Computed values

Q: What does r2SCAN, against HSE06's band edges give for an interstitial Ru atom in scheelite HfGeO4?
A: The EC − ED is 2.40 eV, the acceptor ionization energy is 4.39 eV and the deepest defect level measured from the nearest band edge is 2.40 eV.